Simulation summary

SiO2 on Si0.75Ge0.25(001) strained to Si, Si dangling bond (backed by two Si and one Ge, a centre of the Pb family) near the interface, 0.9 Å into the Si0.75Ge0.25 from interface 1, total charge 0, reaction: Si• + H2S → Si-SH + H
functional: HSE06 hybrid DFT
remark: one path at one site in one model; the bonds that change differ from those named; the released atom ends up bonded, not free; an end point may not be fully relaxed; not checked against measurements
energy of the initial state with respect to the neutral dangling bond plus free H2S: 0.65 eV
apparent activation energy relative to the separated neutral dangling bond and gas-phase H2S: 1.08 eV
formation energy of the final state from the neutral dangling bond and gas-phase H2S: 0.23 eV